amorphous InGaZnO4 (cooled at 3 K/ps), O atom (neighbours Zn at 1.96 Å (which has 4 O), In at 2.04 Å (4 O), In at 2.13 Å (6 O), Zn at 2.15 Å (3 O); 2.62 Å from the defect) at an O vacancy (charge 0; the missing O was bonded to 1 In, 1 Ga and 2 Zn; nearest metals Zn at 1.7 Å, Ga at 1.8 Å, Zn at 2.3 Å, In at 2.4 Å and Zn at 2.9 Å) | r2SCAN with half a core hole (remark: such values missed their lab check; a learned potential made the glass) | ΔE_onset (O K-edge XAS, relative to the same atom without the defect): -0.46 eV | ΔE_centroid (O K-edge XAS, relative to the same atom without the defect): -0.28 eV